Calculated properties

| Formula | Space group | Functional | Result |
|---|---|---|---|
| Ag2CuF4 | I4/mmm, no. 139 | r2SCAN+U | Vzz at the Ag nucleus -5.04 ×10²¹ V/m²; EFG asymmetry (Ag) 0.00; Vzz at the Cu nucleus 28.0 ×10²¹ V/m²; EFG asymmetry (Cu) 0.00; magnitude of e²qQ/h at the Cu site 149 MHz; highest ν_NQR(Cu) 74.5 MHz |
| Y4Ge3S12 | R3c, no. 161 | r²SCAN | Vzz at the Ge nucleus 4.87 ×10²¹ V/m²; EFG asymmetry (Ge) 0.71; magnitude of e²qQ/h at the Ge site 23.1 MHz; highest ν_NQR(Ge) 3.68 MHz |
| Eu5Sn2As6 | Pbam | r2SCAN+rVV10 | Vzz at the Sn nucleus -3.18 ×10²¹ V/m²; EFG asymmetry (Sn) 0.18 |
| V3Cr2Au | P4/mmm, no. 123 | r²SCAN | Vzz at the Cr nucleus 1.62 ×10²¹ V/m²; EFG asymmetry (Cr) 0.00; magnitude of e²qQ/h at the Cr site 5.86 MHz; highest ν_NQR(Cr) 2.93 MHz |